DFT results

1. H-decorated O vacancy near the interface of amorphous Hf0.5Zr0.5O2 on amorphous SiO2, 0.3 Å deep in a-Hf0.5Zr0.5O2, measured from interface 1: r2SCAN (remark: one site in one model; the passivant doesn't stay bonded at the defect; includes a wider rearrangement of the stack; the same calculation in HSE06 missed its lab check) (+3/+1) charge transition level above the a-Hf0.5Zr0.5O2 VBM 1.76 eV